Simulation summary

| formula | case | theory | remark | result |
|---|---|---|---|---|
| elementary step CHCO* + * → CHC* + O* on Ni(111) | - | rev-vdW-DF2 | not checked against measurements | reaction energy with each species adsorbed separately -0.09 eV |
| surface decomposition of CH₂CH* to C₂H₂* + H* on the Si termination of TiSi₂(111) in the C54 phase | - | RPBE//rev-vdW-DF2 | not checked against measurements | reaction energy with each species adsorbed separately 0.06 eV |
| the reaction CH2CCCHCHCH* + O* → CH2CCCHCHC* + OH* on Rh(211) | - | optB88-vdW//rev-vdW-DF2 | not checked against measurements | reaction energy with each species adsorbed separately -0.38 eV |
| Ir(hfac)(CO)* → Ir(CO)* + hfac* on the Ir(111) surface | hfac: hexafluoroacetylacetonate | RPBE//rev-vdW-DF2 | this method puts whole depositions too far uphill | reaction energy with each species adsorbed separately 0.34 eV |
| SiH₂OC(CH₃)(CHC(CH₃)(O))* → acac* + SiH₂* on Ru(10-15) | acac: acetylacetonate | rev-vdW-DF2 | not checked against measurements | reaction energy with each species adsorbed separately -0.04 eV |
| bare Mo(110) | reaction Mo(NMe2)4 → C8H23MoN4* + H* (by C-H scission; Mo(NMe2)4 = tetrakis(dimethylamido)molybdenum) at a full inhibitor layer of butanethiol (bound by BuSH → C4H9S* + ½ H2; 5.9 per nm²), less one molecule per cell,, 1.54 nm² cell | r²SCAN+rVV10 | not checked against measurements; a product has no bond to the surface, and might desorb | reaction energy with the products still adsorbed, referenced to the separated reactants 0.51 eV |
| amorphous Si3N4 with 4.3 NH2 and 4.3 NH per nm² | reaction [C2H3O2]* + Hf(NMe2)4 → NMe2* + [C2H3O2]Hf(NMe2)3 (Hf(NMe2)4 = tetrakis(dimethylamido)hafnium) at a full inhibitor layer of acetic acid (bound by AcOH + NH2* → C2H3O2* + NH3; 4.3 per nm²), less one molecule per cell,, 1.16 nm² cell | rev-vdW-DF2//r²SCAN+rVV10 | not checked against measurements; its edge-sharing tetrahedra may be unusually reactive; one patch of a glass that a learned potential made; the slab has a lower form | reaction energy with the products still adsorbed, referenced to the separated reactants -1.57 eV |
| the reaction P2* → 2 P* on Si-terminated IrSi(011) (axes b < a < c) | - | RPBE//rev-vdW-DF2 | not checked against measurements | reaction energy with each species adsorbed separately 0.43 eV |
| clean (110) surface of tungsten | reaction Hf(NMe2)4 → C8H23HfN4* + H* (by C-H scission; Hf(NMe2)4 = tetrakis(dimethylamido)hafnium) at a full inhibitor layer of methanesulfonic acid (bound by MeSO3H → CH3SO3* + ½ H2; 6.1 per nm²), less one molecule per cell,, 1.48 nm² cell | optB88-vdW//r²SCAN+rVV10 | not checked against measurements; a product has no bond to the surface, and might desorb; the inhibitors move aside, over an unknown barrier | reaction energy with the products still adsorbed, referenced to the separated reactants -0.42 eV |
| CH₂C(a) → CH₂(a) + C(a) on the platinum (111) surface | - | r²SCAN+rVV10//rev-vdW-DF2 | not checked against measurements | reaction energy with each species adsorbed separately 0.53 eV |
| reaction Mo((CH3)3CN)2(N(CH3)2)* → Mo((CH3)3CN)2* + N(CH3)2* on Si-terminated hexagonal MoSi2(10-11) | - | optB88-vdW//rev-vdW-DF2 | this method puts whole depositions too far uphill | reaction energy with each species adsorbed separately -0.39 eV |
| Cu2O(100) with 5.6 bridging OH per nm² (a model of copper's native oxide) | reaction [C4H12NSi]* + Ru(tmm)(CO)3 → [C4H12NSi]Ru(tmm)(CO)2* + CO (Ru(tmm)(CO)3 = tricarbonyl(trimethylenemethane)ruthenium) at a full inhibitor layer of bis(dimethylamino)dimethylsilane (bound by SiMe2(NMe2)2 + H* → SiC4H12N* + C2H7N; 1.4 per nm²), 1.43 nm² cell | rev-vdW-DF2//r²SCAN+rVV10 | not checked against measurements | reaction energy with the products still adsorbed, referenced to the separated reactants 0.69 eV; energy of the separated products relative to the separated reactants 0.92 eV |
| hydrogenated amorphous silicon nitride (SiN:H) with 20% H (modelled as Si44N62H26) | reaction Si-N + H2 → Si-H + H-N of one molecule with one Si-N bond, at one 1.8 Å bond picked as typical, with the attacked Si bonded to 4 N, and the leaving N to 3 Si at angles of 113° and 140° to the bond | PBE0-D3(BJ) on r²SCAN+rVV10 geometries | the same calculation in r2SCAN+rVV10 missed its lab check on reaction energies; the glass is a bond-switching model | reaction energy ΔE referenced to the isolated molecule and the bare glass, negative if favorable 0.96 eV |
| reaction AlH2(Me-amd)* → AlH2* + Me-amd* on Al-terminated RuAl(100) | Me-amd: N,N'-dimethylacetamidinate | r²SCAN+rVV10//rev-vdW-DF2 | this method puts whole depositions too far uphill | reaction energy with each species adsorbed separately 0.27 eV |
| amorphous SiO₂ film surface with an areal OH density of 4.1/nm² | reaction [C4H7O2]* + Ru(tmm)(CO)3 → [C4H7O2]Ru(tmm)(CO)2* + CO (Ru(tmm)(CO)3 = tricarbonyl(trimethylenemethane)ruthenium) at a full inhibitor layer of butanoic acid (bound by nPrCOOH + OH* → C4H7O2* + H2O; 3.4 per nm²), 1.45 nm² cell | ωB97M-V//r²SCAN+rVV10 | not checked against measurements; one patch of a glass that a learned potential made; the slab has a lower form | reaction energy with the products still adsorbed, referenced to the separated reactants 0.53 eV; energy of the separated products relative to the separated reactants 0.78 eV |
| the reaction AlH(CH3)2F* + TiF3* → Ti(CH3)F3* + AlH(CH3)F* on Al-terminated γ-TiAl(110) | - | rev-vdW-DF2 | this method puts whole depositions too far uphill | reaction energy with each species adsorbed separately -0.70 eV |
| H-terminated 4H-SiC(0001) (one H per surface Si atom) | etch step (*C)3SiH + O(g) → (*C)3Si• + OH(g) (O• taking H), 0.98 nm² cell | HSE06-D3(BJ)//r²SCAN+rVV10 | not checked against measurements; on the hexagonally stacked one of this polytype's two terraces; other bonds change too | energy of the separated products relative to the separated reactants -0.61 eV; energy of reaction from infinitely separated reactants to surface-bound products prior to desorption -2.06 eV; desorption energy E_des of the volatile product 1.45 eV |
| amorphous HfO2 with 6.7 OH per nm² | reaction Hf(NMe2)4 → HfC8H24N4(H)* (in which the surface's O-H bond parts, with what it took from the surface in brackets; Hf(NMe2)4 = tetrakis(dimethylamido)hafnium) at a full inhibitor layer of acetylacetone (enol) (bound by Hacac + OH* → C5H7O2* + H2O; 3.3 per nm²), less one molecule per cell,, 1.19 nm² cell | HSE06-D3(BJ)//r²SCAN+rVV10 | not checked against measurements; one patch of a glass that a learned potential made | reaction energy with the products still adsorbed, referenced to the separated reactants -0.78 eV |
| the reaction Ta((CH3)3CN)(N(CH3)2)3(NH2)* → Ta((CH3)3CN)(N(CH3)2)2(NH2)* + N(CH3)2* on N-terminated ε-TaN(10-11) | - | RPBE//rev-vdW-DF2 | this method puts whole depositions too far uphill | reaction energy with each species adsorbed separately -1.02 eV |
| *CH₃NCH₂ → *CH₂NCH₂ + *H on the Ni/Si-terminated NiSi(111) facet | - | rev-vdW-DF2 | not checked against measurements | reaction energy with each species adsorbed separately -0.09 eV |
| reaction Al(CH3CH(CH2)CH3)2(CH2CHCH2)* → Al(CH3CH(CH2)CH3)(CH2CHCH2)* + CH3CH(CH2)CH3* on Al/Co-terminated CoAl(110) | - | RPBE//rev-vdW-DF2 | this method puts whole depositions too far uphill; a bond is so stretched that an adsorbate may be little more than its pieces; the program warned about an electronic state | reaction energy with each species adsorbed separately -0.51 eV |
| amorphous Al₂O₃ film surface with an areal OH density of 7.2/nm² | reaction [C6H5S]* + Mo(CO)6 → [C6H5S]Mo(CO)5* + CO at a full inhibitor layer of benzenethiol (bound by PhSH + OH* → C6H5S* + H2O; 2.7 per nm²), 1.11 nm² cell | ωB97M-V//r²SCAN+rVV10 | not checked against measurements; one patch of a glass that a learned potential made; the slab has a lower form | reaction energy with the products still adsorbed, referenced to the separated reactants -0.41 eV; energy of the separated products relative to the separated reactants -0.15 eV |
| N₂* -> 2 N* on Al-terminated Al₃Ti(110) | - | optB88-vdW//rev-vdW-DF2 | not checked against measurements | reaction energy with each species adsorbed separately -2.14 eV |
| *CH₂NH → *CHNH + *H on the Co/Si-terminated CoSi₂(110) facet | - | optB88-vdW//rev-vdW-DF2 | not checked against measurements | reaction energy with each species adsorbed separately 0.24 eV |